DFT results

PBEsol+U gives a neutral V vacancy in wolframite-type InVO4 in P2/c (24-atom cell) a net spin moment of the cell of 5 μB and a largest spin moment on one atom of 0.757 μB.
PBE predicts that a neutral hydrogen interstitial defect (Hᵢ) in corundum-type Rh₂O₃ (supercell of 40 atoms) (remark: doubtful: the moment doesn't fit the electron count, so bands are partly filled on this k-mesh) has a net spin moment of the cell of 0.746 μB and a largest spin moment on one atom of 0.302 μB.
vdW-DF-cx gives a neutral Ti vacancy in Li4TiO4 in Cmcm (36-atom cell) a net spin moment of the cell of 4 μB and a largest spin moment on one atom of 0.877 μB.
PBEsol gives a substitutional boron impurity at the silicon site (B_Si) in sinoite (Si₂N₂O) (1 in every 12 substituted) (remark: doubtful) a net spin moment of the cell of 0.999 μB.
PBEsol predicts that a substitutional manganese impurity at the tungsten site (Mn_W) in C40 WSi₂ (1 in every 9 substituted) (remark: doubtful) has a net spin moment of the cell of 1 μB and a largest spin moment on one atom of 1.038 μB.
PBE+D3 gives a neutral P vacancy (site 4 of 4) in In5P4As in Cm (30-atom cell) (remark: doubtful) a net spin moment of the cell of 0.007 μB and a largest spin moment on one atom of 0.001 μB.
LDA predicts that a substitutional selenium impurity at the chlorine site (Se_Cl) in a sheet of AlCl₃ (doped with 4.17% selenium, biaxially strained in-plane by +1%) has a net spin moment of the cell of 1 μB and a largest spin moment on one atom of 0.373 μB.
LAK predicts that a substitutional silicon impurity at the indium site (Si_In) (site 2 of 3) in In₅P₃As₂ in I4̄m2 (doped with 20% silicon) (remark: doubtful) has a net spin moment of the cell of 0.333 μB and a largest spin moment on one atom of 0.099 μB.
PBEsol gives a substitutional antimony impurity at the tellurium site (Sb_Te) (site 1 of 2) in Mg₂Cd₂SeTe₃ in C2 (doped with 8.33% antimony) (remark: doubtful) a net spin moment of the cell of 0.333 μB and a largest spin moment on one atom of 0.079 μB.
r2SCAN gives a neutral fluorine monovacancy (V_F) in FeOF in Pmn2₁ (supercell of 24 atoms) a net spin moment of the cell of 1 μB and a largest spin moment on one atom of 3.946 μB.
PBEsol gives Ga substituting for Si in Mg2SnSiO6 in R3 (1 in 4) a net spin moment of the cell of 0.985 μB and a largest spin moment on one atom of 0.061 μB.
r2SCAN gives a substitutional gallium impurity at the silicon site (Ga_Si) in HfSiN₂O in P2₁ (1 in every 6 substituted) a net spin moment of the cell of 1 μB and a largest spin moment on one atom of 0.428 μB.
mBJ predicts that C substituting for N (site 1 of 8) in Si5GeN8 in Pm (1 in 16) has a net spin moment of the cell of 1 μB and a largest spin moment on one atom of 0.421 μB.
revTPSS gives a substitutional arsenic impurity at the selenium site (As_Se) (6-fold site) in a sheet of Sb₄Se₃Te₃ (1 in every 6 substituted) (remark: doubtful) a net spin moment of the cell of 0.006 μB and a largest spin moment on one atom of 0.001 μB.
r2SCAN gives a substitutional cobalt impurity at the platinum site (Co_Pt) (next to 1 Al, 3 P and 4 Ti) in Ti₂Pt₂AlP in R3m (1 in every 8 substituted) (remark: doubtful: the moment doesn't fit the electron count, so bands are partly filled on this k-mesh) a net spin moment of the cell of 0.852 μB and a largest spin moment on one atom of 0.132 μB.
RPBE gives a substitutional cadmium impurity at the aluminum site (Cd_Al) (next to 1 Al and 3 S) in a sheet of Al₂SeS (doped with 7.14% cadmium) a net spin moment of the cell of 1 μB and a largest spin moment on one atom of 0.086 μB.
LDA predicts that a neutral lithium monovacancy (V_Li) (14-fold site) in LiH₂N in C2 (supercell of 32 atoms) has a net spin moment of the cell of 1 μB and a largest spin moment on one atom of 0.096 μB.
PBEsol+D3 predicts that Cu substituting for Cd in Mg3CdS4 in R3m (under -1.5% of biaxial strain in the (111) plane, 1 in 4) (remark: doubtful) has a net spin moment of the cell of 1 μB.
HSE06 predicts that a substitutional vanadium impurity at the zirconium site in ZrTi₃N₄ in Cmmm (1 in every 4 substituted) has a net spin moment of the cell of 0.718 μB and a largest spin moment on one atom of 1.715 μB.
PBEsol gives a substitutional antimony impurity at the tellurium site (Sb_Te) (next to 1 Cd and 3 Hg) in Be₂Cd₂HgTe₅ in Cm (1 in every 15 substituted) (remark: doubtful: the moment doesn't fit the electron count, so bands are partly filled on this k-mesh) a net spin moment of the cell of 0.556 μB and a largest spin moment on one atom of 0.067 μB.
PBE gives a neutral Al vacancy (site 2 of 4) in InAlP2 in R3m (48-atom cell) (remark: doubtful: the moment doesn't fit the electron count, so bands are partly filled on this k-mesh) a net spin moment of the cell of 1.363 μB and a largest spin moment on one atom of 0.223 μB.
LDA predicts that a substitutional nitrogen impurity at the carbon site (N_C) (site 3 of 6) in TiSiC₂ in P3m1 (doped with 4.17% nitrogen) (remark: doubtful) has a net spin moment of the cell of 0.000 μB and a largest spin moment on one atom of 0.000 μB.
PBE gives a substitutional cadmium impurity at the aluminum site (Cd_Al) (site 2 of 2) in InGa₃Al₂N₆ in P3m1 (1 in every 6 substituted) (remark: doubtful: the moment doesn't fit the electron count, so bands are partly filled on this k-mesh) a net spin moment of the cell of 0.738 μB and a largest spin moment on one atom of 0.231 μB.
optB88-vdW predicts that a neutral hydrogen monovacancy (V_H) in cubic perovskite LiSrH₃ (supercell of 40 atoms) has a net spin moment of the cell of 0.999 μB and a largest spin moment on one atom of 0.040 μB.
PBEsol predicts that a substitutional selenium impurity at the antimony site (Se_Sb) (site 2 of 4) in InGa₆Sb₇ in Imm2 (doped with 14.3% selenium) (remark: doubtful) has a net spin moment of the cell of 0.189 μB and a largest spin moment on one atom of 0.044 μB.
WC predicts that a substitutional aluminum impurity at the tin site (Al_Sn) in Na₆Sn₂S₇ in C2/c (1 in every 4 substituted) has a net spin moment of the cell of 1 μB and a largest spin moment on one atom of 0.220 μB.
LDA predicts that a neutral silicon monovacancy (V_Si) in SiGeO₄ in P4̄m2 (supercell of 24 atoms) has a net spin moment of the cell of 4 μB and a largest spin moment on one atom of 0.738 μB.
rVV10 gives a substitutional rhenium impurity at the molybdenum site (Re_Mo) in WMoS₂Te₂ in P6̄m2 (ε_biaxial = -1.6%, strain plane (0001) in the ordered-cell basis, doping level 1/4) (remark: doubtful) a net spin moment of the cell of 0.250 μB and a largest spin moment on one atom of 0.102 μB.
PBE gives a substitutional aluminum impurity at the platinum site (Al_Pt) in a sheet of PtS₂ (doped with 14.3% aluminum) (remark: doubtful) a net spin moment of the cell of 0.000 μB and a largest spin moment on one atom of 0.000 μB.
rev-vdW-DF2 predicts that a substitutional oxygen impurity at the nitrogen site (O_N) (site 1 of 2) in BN in P6̄m2 (1 in every 18 substituted) (remark: doubtful: the moment doesn't fit the electron count, so bands are partly filled on this k-mesh) has a net spin moment of the cell of 0.875 μB and a largest spin moment on one atom of 0.068 μB.
PBE+D3(BJ) gives a neutral lithium-on-lead antisite defect (Li_Pb) in Li₂MgPb in P6₃/mmc (supercell of 24 atoms) (remark: doubtful: the moment doesn't fit the electron count, so bands are partly filled on this k-mesh) a net spin moment of the cell of 1.303 μB and a largest spin moment on one atom of 0.089 μB.
optB88-vdW predicts that a neutral Au vacancy in SrAu2O4 in I41/a (28-atom cell) has a net spin moment of the cell of 2.997 μB and a largest spin moment on one atom of 0.400 μB.